Simulation summary

compound  space group  method  ħω_p [eV]  v$_F$,rms [×10⁵ m/s]  bulk resistivity × electron mean free path [×10⁻¹⁶ Ω m²]  lowest plasma frequency ω$_p$ [eV]  maximum Drude plasma frequency [eV]  resistivity × MFP along the best axis [×10⁻¹⁶ Ω m²]
rhombohedral GaZn$_{16}$Zr$_2$  R3m  r2SCAN meta-GGA  3.85  6.12  21.2  3.73  4.09  19.7
tetragonal Cu$_4$MgSr$_2$Si$_3$  P-4m2  r2SCAN meta-GGA  4.63  6.44  15.9  4.37  4.75  15.0
monoclinic Pt$_3$NiTi  C2/m  r2SCAN meta-GGA  3.37  2.83  14.7  2.85  3.67  12.4
monoclinic InCo$_4$Y$_4$  C2/m  r2SCAN meta-GGA  1.77  2.12  36.2  1.25  2.26  24.8
monoclinic U$_2$PaNa$_3$S$_6$  C2/m  r2SCAN meta-GGA  1.10  1.87  78.9  0.12  1.35  51.7
hexagonal CrTaP  P-62m  r2SCAN meta-GGA  1.90  2.00  29.0  1.69  2.27  21.2
monoclinic Ga$_2$Ag$_3$Mg$_4$  C2/m  r2SCAN meta-GGA  6.21  10.3  13.8  5.51  6.60  12.3
shandite-type Tl$_2$Pd$_3$S$_2$  -  r2SCAN meta-GGA  2.77  3.54  25.7  2.60  2.85  25.5
hexagonal RhCo$_7$  P-6m2  r2SCAN meta-GGA  5.54  4.18  8.62  5.44  5.72  6.85
triclinic Sn$_8$InBa$_2$  P-1  r2SCAN meta-GGA  2.48  4.63  41.2  2.09  2.94  31.7
orthorhombic ZrSeCl  Pmmn  r2SCAN+rVV10  3.87  5.63  19.8  0.89  5.85  9.40
orthorhombic In$_6$ZrHf$_5$  Cmmm  r2SCAN meta-GGA  4.90  6.05  12.9  4.02  5.36  11.0